Cs<sub>2</sub>SrPb<sub>2</sub>Se<sub>4</sub> (C2/m) / SevenNet-l3i5 (machine-learned potential) / atomic volume: 39 Å³ per atom
CoAlCu (I4mm) / r²SCAN / lowest q = 0 optical phonon frequency ν<sub>opt</sub> (minus sign if imaginary): 212.0 cm⁻¹
ordered NaIn<sub>0.5</sub>Ga<sub>0.5</sub>H<sub>2</sub> (Amm2), uniaxial [001] strain of +2.4% / PET-OMat-S (machine-learned potential) / lowest q = 0 optical phonon frequency ν<sub>opt</sub> (minus sign if imaginary): 49.35 cm⁻¹
ordered LiMg<sub>0.5</sub>Zn<sub>0.5</sub>H<sub>3</sub> (R3), at a pressure of 12 GPa / r²SCAN / a-axis length: 4.564 Å / c-axis length: 12.18 Å / ρ: 2.486 g cm⁻³ / nearest-neighbor distance averaged over all atoms: 1.740 Å / minimum first-shell coordination distance d<sub>min</sub> of Li: 1.744 Å / longest Li bond length in the first coordination shell: 1.902 Å
CdSn<sub>4</sub>S<sub>5</sub> (I4) / GGA-PBEsol / bulk elastic modulus: 56 GPa
Fe<sub>2</sub>BiSbO<sub>8</sub> (Immm), uniaxial [100] strain of +2.4% / r2SCAN+rVV10 / magnetization M: 0.0 Bohr magnetons per atom
CaAu<sub>2</sub>GaGe (I4mm), same cell size and shape as CaRh<sub>2</sub>GaGe / GGA-PBEsol / e-ph resistivity at 300 K (I ∥ ab): 22.13 μΩ·cm / ρ<sub>ph</sub>(300 K) along c: 16.48 μΩ·cm / total EPC strength λ: 0.546 / mean free path of electrons at 300 K: 6.380 nm
Sc2TiRh3 (P4/mmm) / GGA-PBEsol / atomic volume: 16 Å³ per atom
Sc2InGaN4 (Amm2) / r²SCAN / atomic volume: 14 Å³ per atom
ordered Ge<sub>0.625</sub>Si<sub>0.375</sub> (Pm) / r²SCAN / atomic volume: 22 Å³ per atom
CsCl-type MnPd, biaxially strained by -2.4% in the (001) plane / MACE-MPA-0 (machine-learned potential) (remark: not the ground state) / elastic strain energy: 2.588 meV/atom / half-trace of the in-plane stress tensor (compression negative): -0.883 GPa
In<sub>3</sub>SbS<sub>2</sub> (Fmmm) / PET-OMAD-S (machine-learned potential) / highest Gamma-point phonon wavenumber of the calculated cell: 235.3 cm⁻¹